Computed values

formula & system & method & remark & log₁₀ of the forward rate constant kf (s⁻¹) at 200 °C & log₁₀ of the forward rate constant kf (s⁻¹) at 300 °C & log₁₀ of the forward rate constant kf (s⁻¹) at 400 °C \\
\hline
the reaction N2* → 2 N* on Ir(111) precovered with 7.8 NH per nm² & 1.03 nm² cell & harmonic transition-state theory on r²SCAN+rVV10//rev-vdW-DF2 & the same calculation in rev-vdW-DF2 missed its lab check on clean surfaces' barriers; the layer rearranges into a higher form than its reference, and a lower one may exist; the layer has a lower arrangement that the search missed & -26.2 & -19.5 & -14.8 \\